{"formula": "W_Rh at the Σ5 (310)[001] STGB of CsCl-type RhAl", "case": "one solute atom per 0.84 nm²", "xc": "r²SCAN", "remark": "not checked against measurements", "minimum segregation energy over all sites, relative to a substitutional site in bulk RhAl (negative if bound) [eV]": -0.88}